Calculations on tetragonal In₃P₂ (space group P-4m2, No. 115) with r2SCAN+rVV10 yield an E_form of -0.2 eV atom⁻¹. With r2SCAN+U, we obtain for orthorhombic Cu₃PdO₄ (space group Cmmm, No. 65) an E_form of -0.8 eV atom⁻¹. Calculations on Fe2PdS4 (space group P2/c) with r2SCAN+rVV10 yield an E_form of -0.4 eV atom⁻¹. Calculations on tetragonal Ta₅Ge (space group P-4m2, No. 115) with r2SCAN yield an E_form of -0.1 eV atom⁻¹. With r2SCAN, we obtain for trigonal Hf₄CrFeAl₆ (space group P-3m1, No. 164) an E_form of -0.4 eV atom⁻¹. With r2SCAN+rVV10, we obtain for monoclinic CdOI₂ (space group C2/c, No. 15) an E_form of -0.6 eV atom⁻¹. Calculations on orthorhombic SrSnTa₂O₇ (space group Ima2, No. 46) with HSE06 yield an E_form of -2.7 eV atom⁻¹. With r2SCAN+rVV10, we obtain for orthorhombic MoPNSe₃ (space group Pmc2₁, No. 26) an E_form of 0.0 eV atom⁻¹.